[r2SCAN+rVV10] α-cristobalite SiO2(101) with 4.9 single silanols per nm², Al atom (bonded to 3 C, and to O of the surface) of intact adsorbed Al2Me6, coverage 0.61 per nm² (remark: partly dissociated, with a bond stretched by over 18%): minimum bond distance r_min(Al–C) = 1.96 Å, longest Al–C bond = 2.01 Å, Al–O bond length to the surface = 1.96 Å, height z (z = 0 at the top heavy atom of the adsorbate-free surface) = 1.6 Å
[HSE06 on r2SCAN geometries] non-crystalline InGaZnO4 formed by cooling at 3 kelvin per picosecond, In atom (bonded to 5 O; 3.98 Å from the defect) at an O vacancy (charge 0; the missing O was bonded to 2 In, 1 Ga and 1 Zn; nearest metals Zn at 1.5 Å, In at 1.9 Å, Ga at 2.1 Å, In at 3.0 Å and Ga at 3.6 Å) (remark: such values missed their lab check, which had only other elements; a learned potential made the glass; includes a lasting rearrangement of the glass): nuclear quadrupole interaction constant C_Q(¹¹⁵In) = 357 MHz